DFT results

We ran ωB97X-D3(BJ) on the product complex of the gas-phase ligand exchange Ti(CH3CH(CH3)O)4 + AlH3 → TiH(CH3CH(CH3)O)3 + AlH2(CH3CH(CH3)O) (singlet) and found that its r(Ti–O) of the scissile bond is 2.04 angstrom, its Ti–O Mayer BO (bond cleaved in the reaction) is 0.39, its r(Al–H) of the scissile bond is 3.94 angstrom, its Al–H Mayer BO (bond cleaved in the reaction) is 0.00, its titanium–hydrogen distance for the bond that the reaction forms is 1.69 angstrom and its Ti-H Mayer bond order (bond formed by the reaction) is 0.96.
When a H interstitial next to an O interstitial (Hᵢ–Oᵢ) in zinc-blende Si₀.₅Ge₀.₅ (an ordered alloy, charge -1, Cs symmetry, local vibrational mode: the 5th highest of 8, mainly a stretch of Ge-O) is calculated with r2SCAN, the harm. freq. is 564 cm-1 and the harmonic vibrational frequency with ¹⁸O substituted for ¹⁶O at the defect O atom is 544 cm-1.
When a Pt interstitial (Ptᵢ) in hexagonal gallium mononitride (net spin 1 μB at charge +1 and 0 μB at charge 0) is calculated with r2SCAN (remark: such energies were too low in their lab check), the classical (Franck-Condon) emission energy for radiative electron capture at charge +1 is 1.13 eV, the E_abs for electron photoemission to the conduction band from q = 0 (vertical) is 2.16 eV, the vertical luminescence energy for valence-band hole capture, initial defect charge 0 is 0.21 eV and the vertical photoionisation energy for hole release from charge state +1 is 1.24 eV.
When a N interstitial (Nᵢ) in ZrAl intermetallic (Cmcm, #63) is calculated with RPBE (remark: not checked against measurements), the relative formation energy of N (most stable site = 0) under extreme Zr-rich conditions, at which a native defect forms at no energy cost is 0.00 eV, the relative formation energy of N (most stable site = 0) under extreme Al-rich conditions, at which a native defect forms at no energy cost is 0.00 eV and the ΔE_f relative to the most stable N site (midpoint chemical potentials) is 0.00 eV.
When CHCHCHC* + O* -> CCHCHC* + OH* on Ir (111) is calculated with rev-vdW-DF2 (remark: this method missed its lab check), the E_a relative to separately adsorbed reactants is 1.43 eV.
When a Zn atom (bonded to 4 O at 1.93 to 2.02 Å) in amorphous indium gallium zinc oxide with an atomic ratio of In:Ga:Zn = 1:3:2 (defect-free, quenched sample 7) is calculated with HSE06 on r²SCAN geometries (remark: such values missed their lab check; a learned potential made the glass), the nuclear quadrupole coupling constant C_Q of ⁶⁷Zn is 23.1 MHz.
When Mg on the Al site next to a vacant Al site (Mg_{Al}–Va_{Al}) in α-aluminum(III) oxide (charge -1, spin 1/2, about C1 symmetry, nucleus: Mg with 5 O at 1.90 to 2.07 Å, part of the defect, 3.74 Å from the atom with the most spin) is calculated with HSE06 (remark: the ground state is unsure; the isotropic part lacks core polarization), the magnesium-25 hyperfine interaction along the principal axis of weakest coupling is -0.08 MHz, the principal value of A(²⁵Mg) with the second-largest magnitude is 0.14 MHz and the largest-magnitude principal value of the ²⁵Mg hyperfine tensor is 0.16 MHz.
We ran harmonic transition-state theory on RPBE//rev-vdW-DF2 on the fragmentation of adsorbed Ru(CO)₃ into Ru(CO)₂ and CO adspecies on Al-terminated RuAl(100) and found that its log10(k_f/s⁻¹) at 200 °C is -6.1, its log10(k_f/s⁻¹) at 300 °C is -2.9, its log10(k_f/s⁻¹) at 400 °C is -0.6 and its log10 of the reverse reaction rate per site in s⁻¹ at unit coverages and 300 °C is 3.4.
When an N atom (in C12H33HfN4; bonded to 2 C and Hf; one of 3 alike) of reacted Hf(NEtMe)4 (turned into C12H33HfN4 (with H from the slab, on O)) on hydroxylated α-quartz SiO₂(0001) (9.7 geminal OH/nm²) (coverage 0.70 per nm²) is calculated with HSE06 ΔSCF on r²SCAN+rVV10 geometries (remark: its lab check passed, but had no case like this; other products may be lower), the nitrogen 1s ionisation energy referred to the adsorbate-free surface's vacuum level after calibration against a single measured line is 402.71 eV.
When Al(CH₃)₃Cl_ads + MoCl₄_ads → Al(CH₃)₂Cl_ads + Mo(CH₃)Cl₄_ads over Mo(321) is calculated with harmonic transition-state theory on optB88-vdW//rev-vdW-DF2 (remark: the same calculation in rev-vdW-DF2 missed its lab check on barriers; the barrier may be far too high, as the path may not begin at the reactant's lowest pose; only an estimate, as no saddle converged; further bonds break past the saddle), the log10 of the site-normalized forward rate constant in s⁻¹ at unit coverages, 200 °C is -2.3, the log10 of the site-normalized forward rate constant in s⁻¹ at unit coverages, 300 °C is 0.4, the log10 of the site-normalized forward rate constant in s⁻¹ at unit coverages, 400 °C is 2.2 and the log10 of the reverse reaction rate per site in s⁻¹ at unit coverages and 300 °C is -1.1.
When a fully strained (unrelaxed in-plane) epitaxial V layer on Mo(110) is calculated with PBEsol (remark: the same calculation in r2SCAN+rVV10 missed its lab check on wetting), the energy per atom to add ML 1, referenced to strain-free bulk metal (negative if wetting) is -0.18 eV, the energy per atom to add ML 2, referenced to strain-free bulk metal is -0.09 eV, the energy per atom to add ML 3, referenced to strain-free bulk metal is -0.03 eV, the change in surface energy on adding the first monolayer, relative to the bulk metal is -0.41 J m-2 and the energy of the substrate-capped first monolayer relative to the uncapped overlayer, per film atom is -0.17 eV.
When the etch step (*Si)3SiH + NH3(g) → (*Si)2SiH(NH2) + *SiH (NH3 breaking the Si-Si back bond) on Si(111), with one H on each top Si atom (1.15 nm² cell) is calculated with transition-state theory on ωB97M-V//r²SCAN+rVV10 with a CCSD(T) cluster correction (remark: r2SCAN+rVV10 missed its lab check on barriers), the log10 of the pseudo-first-order rate constant in s⁻¹ per free site, from the gas at 1 Torr and 25 °C is -28.5, the log10 of the pseudo-first-order rate constant in s⁻¹ per free site, from the gas at 1 Torr and 250 °C is -15.2, the log10 of the pseudo-first-order rate constant in s⁻¹ per free site, from the gas at 1 Torr and 600 °C is -8.0 and the log10 k (k in s⁻¹) at 25 °C, starting from the adsorbed state is -21.7.
We ran LDA on r²SCAN+rVV10 geometries on a T-phase (P42/nmc) HfO₂ (112) film with 16 layers of metal ions and vacuum on both sides (indexed on a 3.6 × 3.6 × 5.2 Å cell, bare, held to its symmetry) (remark: not checked against measurements; keeps its phase only while its symmetry is held) and found that its surface formation energy (mean of both faces) is 1.92 J m-2, its excess energy over the monoclinic bulk crystal (space group P21/c) is 386.7 meV per cation and its absolute vacuum-level difference between the two surfaces is 0.00 eV.
When 90° Shockley partials in boron monophosphide (F4̄3m, #216) (Burgers vector 1/6⟨112⟩, line along ⟨110⟩, glide plane (111), core structure: glide set, with the double-period reconstruction, dipole array with cores 16 Å apart) is calculated with r2SCAN (remark: not checked against measurements), the min. bond angle (P core) is 95 degrees, the upper limit of the bond-angle range at the P core is 133 degrees, the minimum relative change in atomic Voronoi volume at the P core, relative to bulk is -6.6 % and the most positive relative deviation of an atom's Voronoi cell volume from its bulk value at the P core is 10.5 %.
We ran harmonic transition-state theory on RPBE//rev-vdW-DF2 on SiFCH₃(a) → CH₃(a) + SiF(a) at the Si-terminated MoSi₂(112) surface, tetragonal polymorph and found that its log10(k_f/s⁻¹) at 200 °C is -0.1, its log10(k_f/s⁻¹) at 300 °C is 2.1 and its log10(k_f/s⁻¹) at 400 °C is 3.7.
When a 0°-aligned MoS₂ bilayer undergoing interlayer slip from AbA-BcB to AbA-CaC stacking (at -2% biaxial strain, sites lettered from the bottom, anions in capitals) is calculated with LDA (remark: not checked against measurements), the E_DW (shear wall, FK model) is 1.135 eV/nm, the E_DW (tensile wall, FK model) is 1.815 eV/nm and the tensile DW width (FK model) is 6.14 nm.